Calculated properties

r2SCAN predicts that D023 HfAl3 [I4/mmm] has an orbital-resolved DOS at E$_{F}$ for Hf 5d (eV⁻¹ per Hf atom) of 0.56 and an orbital-resolved DOS at E$_{F}$ for Al 3p (eV⁻¹ per Al atom) of 0.11.

r2SCAN gives Ti$_{3}$S [No. 82] an orbital-resolved DOS at E$_{F}$ for Ti 3d (eV⁻¹ per Ti atom) of 0.97 and an orbital-resolved DOS at E$_{F}$ for S 3p (eV⁻¹ per S atom) of 0.060.